Nb3LiO6 in P63/mcm, #193 | r²SCAN | shear modulus G 61 GPa | elastic modulus (E) 153 GPa
Cd3MgTe4 in Pmn21, #31 | r²SCAN | shear modulus G 14 GPa | elastic modulus (E) 36 GPa
Ti2RhGaLi2O8 in P212121, #19 | r²SCAN | shear modulus G 63 GPa | elastic modulus (E) 165 GPa
Ti4C3N in Pm-3m, #221 | r²SCAN | shear modulus G 210 GPa | elastic modulus (E) 503 GPa
Cs2N3Br in I4/mmm, #139 | r2SCAN+rVV10 | shear modulus G 8 GPa | elastic modulus (E) 21 GPa
Zr2S in Pnnm, #58 | r2SCAN+rVV10 | shear modulus G 72 GPa | elastic modulus (E) 185 GPa
VFeSi2O6 in Pna21, #33 | r2SCAN+U | shear modulus G 56 GPa | elastic modulus (E) 140 GPa
In2Ca6O in Fm-3m, #225 | r²SCAN | shear modulus G 14 GPa | elastic modulus (E) 37 GPa
RaBON in R-3c | r2SCAN+D4 | shear modulus G 21 GPa | elastic modulus (E) 58 GPa
InAlB2O6 in R-3, #148 | r²SCAN | shear modulus G 107 GPa | elastic modulus (E) 271 GPa
Zr7ReB16 in P6/mmm | r²SCAN | shear modulus G 216 GPa | elastic modulus (E) 504 GPa
WScC2 in P63/mmc, #194 | r²SCAN | shear modulus G 175 GPa | elastic modulus (E) 431 GPa
Heusler InTiCu2 | r²SCAN | shear modulus G 53 GPa | elastic modulus (E) 141 GPa
Cd2HgF6 in P3112, #151 | r2SCAN+rVV10 | shear modulus G 30 GPa | elastic modulus (E) 83 GPa
TaIrSrKO6 in F-43m, #216 | r²SCAN | shear modulus G 105 GPa | elastic modulus (E) 270 GPa
AgWO3 in Pm-3m | r²SCAN | shear modulus G 78 GPa | elastic modulus (E) 213 GPa
Hf2SiC in P63/mmc, #194 | r²SCAN | shear modulus G 113 GPa | elastic modulus (E) 279 GPa
Pd7Se6 in P4/mmm, #123 | r²SCAN | shear modulus G 32 GPa | elastic modulus (E) 86 GPa
HgSbTeF7 in P-1, #2 | r2SCAN+rVV10 | shear modulus G 6 GPa | elastic modulus (E) 17 GPa
In4Zr5 in I4/mmm, #139 | GGA-PBEsol | shear modulus G 35 GPa | elastic modulus (E) 93 GPa
W2Nb3Si3C in P63/mcm, #193 | r2SCAN+rVV10 | shear modulus G 126 GPa | elastic modulus (E) 323 GPa
CdLi2GeS4 in I-4, #82 | r²SCAN | shear modulus G 18 GPa | elastic modulus (E) 47 GPa
NbHf2Si2 in P4/mbm, #127 | r²SCAN | shear modulus G 118 GPa | elastic modulus (E) 286 GPa
Ag3Sr8Te10 in P-3m1, #164 | r²SCAN | shear modulus G 13 GPa | elastic modulus (E) 35 GPa